Computed values

[RPBE] Si diffusion along the Σ5 (001) twist grain boundary in fcc Ir (remark: the same calculation in r2SCAN missed its lab check): migration barrier of the Si_Ir–V_Ir complex in the [310] direction = 1.07 eV, migration barrier of the Si_Ir–V_Ir complex in the [-130] direction = 1.07 eV